Relaxed structures from a DFT study of the reaction CH3CH2I* → C2H5* + I* on Mo(110) precovered with 2.7 CH2CHCH2 per nm²

They can include metastable forms and reference structures, such as a clean host or a free molecule. Learned potentials proposed many of the starting structures, and made any amorphous part.

A slab (C9H15Mo64), relaxed in rev-vdW-DF2 with the first 32 atoms held:
88
Lattice="10.9074 0 0 -3.6358 10.2836 0 0 0 25" pbc="T T F"
Mo 0 0 6
Mo 2.727 0 6
Mo 5.454 0 6
Mo 8.181 0 6
Mo -0.909 2.571 6
Mo 1.818 2.571 6
Mo 4.545 2.571 6
Mo 7.272 2.571 6
Mo -1.818 5.142 6
Mo 0.909 5.142 6
Mo 3.636 5.142 6
Mo 6.363 5.142 6
Mo -2.727 7.713 6
Mo 0 7.713 6
Mo 2.727 7.713 6
Mo 5.454 7.713 6
Mo 0.909 1.285 8.226
Mo 3.636 1.285 8.226
Mo 6.363 1.285 8.226
Mo 9.089 1.285 8.226
Mo 0 3.856 8.226
Mo 2.727 3.856 8.226
Mo 5.454 3.856 8.226
Mo 8.181 3.856 8.226
Mo -0.909 6.427 8.226
Mo 1.818 6.427 8.226
Mo 4.545 6.427 8.226
Mo 7.272 6.427 8.226
Mo -1.818 8.998 8.226
Mo 0.909 8.998 8.226
Mo 3.636 8.998 8.226
Mo 6.363 8.998 8.226
Mo 4.541 2.58 10.439
Mo 8.173 7.691 10.435
Mo -0.885 2.577 10.465
Mo 1.824 2.559 10.455
Mo 7.282 2.569 10.458
Mo -1.807 5.144 10.47
Mo 0.921 5.135 10.476
Mo 3.626 5.136 10.459
Mo 6.359 5.154 10.465
Mo -0.012 7.696 10.451
Mo 2.702 7.714 10.485
Mo 5.452 7.722 10.455
Mo -3.635 10.282 10.482
Mo -0.903 10.279 10.482
Mo 1.81 10.28 10.465
Mo 4.533 10.282 10.454
Mo 3.691 1.346 12.612
Mo 6.384 1.402 12.599
Mo 0.019 3.836 12.613
Mo 8.235 3.824 12.615
Mo 2.734 3.905 12.647
Mo 5.513 3.884 12.605
Mo -0.908 6.401 12.602
Mo 7.278 6.396 12.618
Mo 1.744 6.497 12.618
Mo 6.36 8.937 12.565
Mo -1.798 9.021 12.63
Mo 3.635 9.059 12.629
Mo 9.13 1.244 12.733
Mo 0.921 1.285 12.682
Mo 4.512 6.426 12.699
Mo 0.873 9.085 12.76
C 3.073 5.576 14.363
C 5.101 9.851 14.382
C 7.864 1.897 14.521
C 5.556 5.441 14.488
C 4.046 0.038 14.603
H 2.958 4.459 14.635
H 4.057 9.418 14.626
C -2.112 10.073 14.584
H 3.836 1.149 14.727
H 6.807 1.522 14.7
H 5.499 4.317 14.68
H 1.503 0.91 14.759
H 2.182 6.116 14.786
C 4.333 6.158 14.836
H 5.852 9.143 14.813
C -0.778 9.493 14.777
C 8.913 0.941 14.867
H 7.96 2.897 14.987
H 6.482 5.829 14.958
H -2.901 9.601 15.181
H 1.28 10.091 15.233
H -0.703 8.609 15.416
H 9.694 1.186 15.591
H 4.333 6.984 15.553
